Calculated properties

We ran r2SCAN+rVV10 on the polar o-phase of HfO₂ (Pca2₁) (+3% biaxial strain relative to the polar phase's (011) plane, lowest-energy orientation for this phase) and found that its effective coordination number of Hf is 6.5, its average first-shell bond length of Hf is 2.141 Å, its effective coordination number of O is 3.3 and its average first-shell bond length of O is 2.142 Å.

When t-Hf₀.₅Zr₀.₅O₂ (P42/nmc) (epitaxially strained to the (101) plane of the polar phase at 0% biaxial strain, in its own lowest-energy orientation, single Hf₁₆Zr₁₆O₆₄ SQS) is calculated with r2SCAN+rVV10, the effective coordination number of Hf is 6.6, the average first-shell bond length of Hf is 2.139 Å, the effective coordination number of Zr is 6.7, the average first-shell bond length of Zr is 2.152 Å, the effective coordination number of O is 3.3 and the average first-shell bond length of O is 2.145 Å.